HSE06@PBE gives zincite (ZnO) (-1% biaxial strain in the (0001) plane) a calculated band gap of 2.58 eV. In experiments on unstrained ZnO (wurtzite, P63mc), the band gap is 3.37 eV.

GFN1-xTB (tight binding) gives 2H-SiC (at 10 GPa) a calculated direct gap E_g,dir of 4.281 eV. Measurements on SiC (cubic, F-43m) at ambient pressure find a smallest direct gap of 6.0 eV (300 K).

hybrid DFT (HSE06) predicts that tetragonal MgF2 (at 3 GPa) has a calculated direct gap E_g,dir of 9.604 eV. Measurements on MgF2 (P42/mnm) at ambient pressure find a band gap of 12.0 eV.

PET-OMat-S (machine-learned potential) predicts that PtGeO2 [R-3m] has an elastic stiffness constant C44 of 42.01 GPa, a Poisson's ratio (Hill) of 0.362, a longitudinal wave speed c_L in a polycrystal of 4.494 km/s, a transverse sound velocity v_t of the polycrystalline aggregate of 2.090 km/s and a θ_D from elastic constants of 300.4 K.

DFT-PBEsol gives rock-salt SnAs [Fm-3m] (-1% uniaxial strain along [001]) a density of electronic states g(E) within roughly 0.2 eV on either side of the Fermi level of 0.309 states/eV per atom, a mean Fermi velocity ⟨v_F⟩ of 15.16 10⁵ m/s, a polarization-averaged intraband plasma energy of 8.933 eV, a Drude ħω_p (ab-plane component) of 8.843 eV, a Drude plasma energy ħω_p along the c axis of 9.111 eV and a product of resistivity and electron mean free path, averaged over directions of 9.240 10⁻¹⁶ Ω m².

PBEsol+D3(BJ) gives cubic BN (-1.5% biaxial strain in the (001) plane) a calculated band gap of 4.09 eV. Experiment gives unstrained BN (zinc blende, F-43m) a band gap of 6.1 eV (indirect).

GFN1-xTB (tight binding) gives zinc-blende BP (+0.5% uniaxial strain along [111]) a strain energy per atom of 0.334 meV atom⁻¹ and a σ (uniaxial, tension positive) of 1.791 GPa.

DFT-PBEsol gives ZrTiHf2N4 [I-4m2] an elastic stiffness constant C33 of 597.8 GPa, an elastic stiffness constant C44 of 131.8 GPa, a Poisson's ratio (Hill) of 0.246, a longitudinal wave speed c_L in a polycrystal of 6.988 km/s, a transverse sound velocity v_t of the polycrystalline aggregate of 4.057 km/s and a θ_D from elastic constants of 601.5 K.